Q: What does GGA-PBEsol give for MgSnH3 (Cmcm) (on the lattice of MgTiH3)?
A: The electronic DOS in a window of about ±0.2 eV centered on the Fermi energy is 0.222 states/eV per atom.

Q: What does PET-OMat-S (machine-learned potential) give for Pt2Zn3 (P63/mmc)?
A: The E_form is -0.3 eV per atom.